Q: What does r2SCAN give for the (100) surface of Ag2NiSn (P4/nmm) (6.2 Å film)?
A: The density of states within about 0.2 eV of the Fermi level is 0.496 states/eV per atom.

Q: What does PBEsol give for the (001) surface of Au (thickness t = 6.2 Å)?
A: The density of states within about 0.2 eV of the Fermi level is 0.312 states/eV per atom.